Simulation summary

aluminum niobate [C2/c, #15], neutral interstitial H atom (H_i), 24-atom cell by MS1 → computed largest spacing between adjacent energy levels near the Fermi level 2.665 eV, computed HOMO-LUMO energy gap ΔE_HL 0.253 eV
Mg3PtPd2Zn3 [P-62m], Sn substituting for Zn, 1 in 9 by DFT (r2SCAN) → lattice parameter a 7.549 Å, c lattice constant 2.899 Å, average nearest-neighbor distance at the 13-coordinate dopant site 2.916 Å, relative change in volume per atom 2.084 %
Hf2CN4 [P-3m1, #164] by DFT-PBEsol → elastic Debye temperature θ_D 290.9 K
Pb4SnSe2Te3 [C2/m, #12] by DFT (r2SCAN) → lattice parameter a 7.791 Å, lattice parameter b 4.497 Å, c lattice constant 18.54 Å, mass density 7.686 g cm⁻³, average nearest-neighbor distance 3.163 Å, conventional unit cell angle β 98.05 °
(100)-oriented ordered Mg0.75Zn0.25O surface [P4/nmm, #129], 7.5 Å film by DFT (r2SCAN) → computed band gap 1.50 eV
(110)-oriented Co2ZnGe surface [P4/mmm, #123], 6.0 Å film by MACE-MPA-0 (machine-learned potential) → γ_surf 1.30 J m-2
La8GeSe7 [I4/mmm], neutral Ge-on-Se antisite (site 1 of 3), 32-atom cell, from the pure elements by hybrid DFT (HSE06) (remark: doubtful: it includes the strain energy of another functional's geometry) → energy of formation 1.87 eV
CaAu2 [Imma, #74], neutral Ca vacancy defect (Vac_Ca), 24-atom cell, Ca-rich by PET-OMat-S (machine-learned potential) → energy of formation 2.92 eV